Nb4Mo5 (space group I4/mmm) | DFT-r2SCAN | unit-cell edge length a: 9.656 Å | lattice parameter c: 3.199 Å